Calculated properties

## O20RuTiV4W2 (Pm)
r2SCAN+rVV10 results
E_f: -2.23 eV atom⁻¹

## niobium selenide (NbSe2) (P63/mmc)
DFT (LDA) results
remark: doubtful: it includes the strain energy of another functional's geometry
E_f: -0.88 eV atom⁻¹